{"formula": "stannite Cu₂CdSnS₄", "sg": "I-42m, No. 121", "case": "+0.5% uniaxial strain along [100]", "xc": "MACE-MPA-0+D3(BJ) (machine-learned potential)", "strain energy per atom [meV atom⁻¹]": 0.052, "σ_uniaxial (tensile > 0) [GPa]": 0.162}